First-principles data

paratellurite (TeO2)
functional: SevenNet-0 (machine-learned potential)
total energy with respect to the P212121 structure: 6.27 meV atom⁻¹